r²SCAN run on Cu₆In (space group No. 148) finished: quadrupole coupling size (In) = 42.7 MHz, highest NQR line (In) = 7.12 MHz